Calculated properties

Compound & System & Method & Remark & Result \\
\hline
slab of N-terminated rocksalt TiN(111) (7 atomic layers) sandwiched between two C11b MoSi$_{2}$(110) electrodes & bottom/middle/top, surface cell ratio 3:7:3, ε$_{max}$ = 0.8%, in-plane rotation of close-packed rows between adjacent crystals 19° (lower interface), 19° (upper interface) & RPBE & the same calculation in r2SCAN missed its lab check; an idealized interface & W$_{a}$, TiN/overlying MoSi$_{2}$ interface 1.82 J/m² \\
fcc Cu(111) / L12 Zr3Al(111) junction & stacking from bottom to top, 19:3 coincidence cell, strain ≤ 1.4%, close-packed rows rotated by 7° from one crystal to the next & PBEsol & the same calculation in r2SCAN missed its lab check; an idealized interface & work of adhesion between lower copper and upper Zr$_{3}$Al 3.31 J/m² \\